Simulation summary

1. TiO3 (R-3m, #166): r2SCAN theoretical energy gap 0.00 eV
2. D03 GaFe3 (Fm-3m, #225): MACE-MPA-0 (machine-learned potential) min. optical phonon freq. at Γ (imag. as negative) 194.8 cm^-1
3. Pb2Na2S3 (C2/m, #12), under uniaxial strain of -0.75% in the [001] direction: HSE06 theoretical min. direct gap 2.079 eV
4. W3Fe5 (P4/mmm), at 1.5 GPa: PBEsol+DMFT theoretical energy gap 0.00 eV
5. AlB4P4Sb (Imm2, #44): PET-OMAD-S (machine-learned potential) elastic Debye temperature θD 635.0 K
6. AlIr2Mo (P4/mmm, #123), fixed MoNi2Al cell: HSE06 theoretical energy gap 0.00 eV
7. TiZnN2 (P3m1, #156): r2SCAN+D3(BJ)-ATM average high-frequency dielectric constant 10.71, long-wavelength index of refraction (isotropic average) 3.272
8. Zr2CB (P4mm): r2SCAN theoretical energy gap 0.00 eV
9. GaIrMg (I4mm, #107): PBEsol enthalpy of formation -0.39 eV atom⁻¹
10. AlIn3P2As2 (P3m1, #156), -4.5% axial strain along [1-100] at fixed cross-section: PBEsol E_strain 18.07 meV/atom, uniaxial tensile stress (negative in compression) -5.152 GPa
11. Mg5SSeTe3 (R3m, #160): HISS electron band mass 0.24 m_0
12. WNbSiP (Imm2, #44): PBEsol (remark: without LO-TO splitting) highest phonon wavenumber at q = 0 (without LO–TO splitting) 426 cm^-1